Computed values

| compound | space group | method | N(E) within ~0.2 eV of EF [states/eV per atom] | near-EF spin polarization [%] | Voigt–Reuss–Hill shear modulus [GPa] | polycrystalline Young's modulus (Hill) [GPa] | largest local magnetic moment (spin contribution) [μ_B] | VRH Poisson's ratio |
|---|---|---|---|---|---|---|---|---|
| monoclinic MnCo2Pt5Ni2 | P2/m | PBEsol | 1.056 | -40.38 | 108.8 | 282.9 | 3.500 | 0.300 |